Computed values

formula & symmetry & case & method & remark & result & experiment \\
\hline
hexagonal Cu1 Fe3 & P6$_3$/mmc, hexagonal & - & PBEsol+SOC & - & density of states within about 0.2 eV of the Fermi level 1.263 states/eV per atom; largest spin moment on one atom 2.490 μB; largest orbital moment on one atom, in size 0.064 μB & - \\
wurtz-stannite Ag$_2$CdSiS$_4$ & - & +1.6% isotropic strain within the (010) plane & GGA-PBEsol & - & lowest optical phonon at the zone centre (negative if imaginary) 34.25 cm⁻¹ & - \\
monoclinic Bi1 Sb3 Te6 & Cm, monoclinic & - & MACE-MPA-0+D3(BJ) (machine-learned potential) & - & formation energy -0.16 eV per atom & - \\
hexagonal ordered Ge$_{0.5}$Si$_{0.5}$C & P$\bar{6}$m2, hexagonal & +1.5% uniaxial deformation along [1$\bar{1}$00] & r2SCAN+D3(BJ) & - & lattice constant a 3.179 Å; lattice constant c 6.987 Å; density 3.422 g/cm³; mean distance to the nearest neighbour 1.823 Å; shortest distance from Si to its first shell of neighbours 1.822 Å; longest distance from Si to its first shell of neighbours 1.835 Å & - \\
Cu3Au-type VIr$_3$ & - & +1.5% uniaxial deformation along [001] & optB88-vdW & - & density of states within about 0.2 eV of the Fermi level 0.581 states/eV per atom; mean Fermi velocity 4.663 10⁵ m/s; energy relative to the unstrained cell 3.810 meV/atom; uniaxial stress, positive in tension 5.853 GPa & - \\
tetragonal Ca2 O1 Te1 & P4/nmm, tetragonal & - & MACE-MPA-0 (machine-learned potential) & without LO-TO splitting & highest zone-center phonon 385 cm⁻¹ & - \\
Cu3AsSe4 & I-42m & +1.6% uniaxial strain along [001] & HISS & doubtful & calculated smallest direct gap 0.943 eV & unstrained Cu3AsSe4 (I-42m): band gap 0.88 eV (298 K) \\
monoclinic Hf2 O8 Sr2 Zr1 & C2/m, monoclinic & - & HSE06+BSE & - & binding energy of the lowest direct exciton 0.979 eV; energy of the lowest bright exciton 4.994 eV; refractive index at 589 nm with excitons 2.006 & - \\
trigonal Al1 F6 K1 Rb2 & P$\bar{3}$m1, trigonal & - & GGA-PBEsol & - & static dielectric constant 5.3 & - \\
orthorhombic Cr1 Nb7 & Cmmm, orthorhombic & - & MS1 & - & density of states within about 0.2 eV of the Fermi level 1.304 states/eV per atom & - \\
monoclinic Bi1 F8 Na5 & C2/m, monoclinic & - & SevenNet-0 (machine-learned potential) & - & shear modulus (Hill average) 11.07 GPa; Young's modulus (Hill average) 29.63 GPa; Poisson's ratio (Hill average) 0.338; longitudinal speed of sound in a polycrystal 3.626 km/s; transverse speed of sound in a polycrystal 1.793 km/s; elastic Debye temperature 235.9 K & - \\
L12 FeCu$_3$ & - & - & GGA-PBEsol & not the ground state & magnetic moment 0.65 μB per atom & - \\
B2 NiMn & Pm$\bar{3}$m, cubic & [111] axis strained by +4.5%, remaining dimensions unchanged & r²SCAN & - & magnetic moment 2.44 μB per atom & - \\
BaPdCdGa & R3m & - & r²SCAN & - & density of states within about 0.2 eV of the Fermi level 0.574 states/eV per atom; mean Fermi velocity 5.088 10⁵ m/s & - \\
orthorhombic Hf2 N2 S1 & Immm, orthorhombic & - & r²SCAN & - & volume 16.4 Å³ per atom & - \\
monoclinic Hf2 S6 Zr1 & Cm, monoclinic & - & GGA-PBEsol & without LO-TO splitting & highest zone-center phonon 401 cm⁻¹ & - \\